According to r²SCAN+U, β-Sr$_{2}$VO$_{4}$ has an electron mass (along b) of 4.7 m_e and an electron mass (along c) of 30 m_e.
At the r²SCAN+rVV10 level, Rb2HfI5Br in I4mm shows an electron mass (in the ab plane) of 0.76 m_e.